{"compound": "BaSrTi2O6", "space_group": "I4mm", "system": "+1% strain applied along the [100] axis", "method": "DFT (PBE)", "electron effective mass [m_e]": 0.57}